First-principles data

DD-r2SCAN + one-dimensional multiphonon theory with HSE06 coupling predicts that Lu_Hf in monoclinic HfO2 (net spin 2 μB at charge +1 and 1 μB at charge 0) (remark: the same atoms are lower as another defect; the host also self-traps holes; from an extrapolated curve; near or past the s-wave limit, so it only shows fast capture; such values missed their lab check badly, and real capture can be far faster) has a direct multiphonon hole capture cross-section at 300 K, charge state 0 of 1.4e-14 cm². PBE0-D3(BJ)//ωB97X-D3(BJ) gives the gas-phase dissociative ionization e⁻ + RuCpEt(CO) → RuCp(CO) + C2H5⁺ + 2 e⁻ (remark: not checked against measurements) a thermochemical threshold at 0 K of 11.08 eV. ωB97M-V//ωB97X-D3(BJ) gives the gas-phase dissociation SnMe3(NC4H8)⁻ → SnMe3⁻ + NC4H8 (ligand: pyrrolidino) (remark: not checked against measurements; the ion is at best metastable) an E_diss at 0 K of 0.65 eV. HSE06 gives N substituting for O in a stack of orthorhombic Hf0.5Zr0.5O2 sandwiched between TiN(111) electrodes (8.8 Å from the electrode's outer plane at interface 2, in the orthorhombic Hf0.5Zr0.5O2, at a site bonded to 2 Hf + 1 Zr, 6.3×10¹³ per cm²) (remark: one site in one model; run without spin; not checked against measurements) a formation energy with EF at the electrode Fermi level, relative to N2 and O2 molecules of 2.67 eV. r2SCAN gives an O atom (bonded to 2 In, 1 Ga and 1 Zn; 2.84 Å from the defect) at an O vacancy holding two H (charge +2; as one H on metal and a hydroxyl; the missing O was bonded to 1 In, 1 Ga and 1 Zn; nearest metals Zn at 1.9 Å, In at 2.1 Å, Ga at 2.7 Å, Zn at 3.4 Å and Zn at 3.4 Å) in low-density a-InGaZnO4 (ρ = 5.53 g/cm³) (remark: such values missed their lab check; a learned potential made the glass; the sign means little, as η is near 1) a ¹⁷O quadrupole coupling constant (C_Q) of 2.76 MHz and a quadrupolar asymmetry of 0.92. rev-vdW-DF2 gives CO substituting for Se in freestanding single-layer InSe (remark: the same atoms are lower as another defect; a lower bound, as the guest's own compounds aren't counted; not checked against measurements) a neutral formation energy, In-rich, with C from graphite and O from O2 gas of 0.62 eV and a neutral formation energy, Se-rich, with C from graphite and O from O2 gas of 1.51 eV. HSE06 on r2SCAN geometries gives an O atom (bonded to 3 In and 1 Ga at 1.92 to 2.45 Å) in amorphous oxide with a metal composition of In:Ga:Zn = 2:1:2 (defect-free, quenched sample 1) (remark: such values missed their lab check; a learned potential made the glass) a ¹⁷O quadrupole coupling constant (C_Q) of 3.24 MHz. ωB97M-V//ωB97X-D3(BJ) predicts that the gas-phase ion-pair dissociation e⁻ + MoI2 → MoI⁺ + I⁻ + e⁻ (remark: not checked against measurements) has a thermochemical threshold at 0 K of 7.38 eV.